AgScPbO4 (space group #82) by DFT (PBEsol) (remark: doubtful: it relaxed to a cell whose proportions differ from the given one's by over 8%) → harmonic average of the effective mass of holes over crystal directions 3.703 m₀